Simulation summary

Q: What does HSE06 give for hcp Fe (space group P63/mmc) (+1.5% biaxial strain in the (11-20) plane) (remark: without LO-TO splitting)?
A: The maximum zone-center phonon frequency (no LO-TO splitting) is 312 cm-1.